Simulation summary

Compound; Symmetry; Case; Theory; Remark; Result
InGaAlP3 (indium gallium aluminum phosphide); Imm2, no. 44; (010) surface, 9.9 Å thick; HSE06@PBE; -; computed band gap 1.62 eV
cubic zirconium oxysulfide (001) surface; -; 5.7 Å thick; GGA-PBEsol; -; ionization potential (IP) 5.48 eV
ThSc3As4 (thorium scandium arsenide); Pm-3m, no. 221; -; PBEsol+SOC; -; electronic DOS in a window of about ±0.4 eV centered on the Fermi energy 0.292 states/eV per atom
Ga3Al2P4As; Imm2, no. 44; Al(P)^0 (next to 3 Al and 1 Ga), 30 atoms/cell; GGA-PBE; doubtful: the moment doesn't fit the electron count, so bands are partly filled on this k-mesh; "computed widest gap in the density of states around E_F 0.644 eV; computed gap between the highest occupied and lowest unoccupied levels 0.000 eV"